Computed values

Formula & Space group & Method & Remark & Energy relative to the composition-weighted average of Cr₃Si and Mo₃Si in their Pm3̄n forms [meV/atom] \\
\hline
Cr₂MoSi & Ama2 & LDA & doubtful: it includes the strain energy of another functional's geometry & 58.90 \\